Computed values

Compound	Space group	System	Functional	Remark	Result
α-trisilicon tetranitride	-	Ca-for-Si substitution (CaSi), on the 6c site with 4 N neighbours at a mean 1.74 Å	DFT (r2SCAN)	the spin is unsure	number of unpaired electrons in the -1 charge state 1; number of unpaired electrons in the -2 charge state 0.0
zinc-blende AlAs	No. 216	Br dopant on an As site	DFT (r2SCAN)	-	number of unpaired electrons in the +2 charge state 0.0; number of unpaired electrons in the +1 charge state 1; number of unpaired electrons in the 0 charge state 0.0; on-site magnetic moment of Br in the +1 charge state, integrated over the PAW sphere 0.00 Bohr magnetons
diamond cubic Si	Fd-3m	O on Si's site	DFT (r2SCAN)	-	number of unpaired electrons in the 0 charge state 0.0; number of unpaired electrons in the -1 charge state 1; on-site magnetic moment of O in the -1 charge state, integrated over the PAW sphere 0.01 Bohr magnetons
lead zirconium oxide (PbZrO3)	No. 55	Mg-for-Zr substitution (MgZr)	DFT (r2SCAN)	-	number of unpaired electrons in the -1 charge state 1; number of unpaired electrons in the -2 charge state 0.0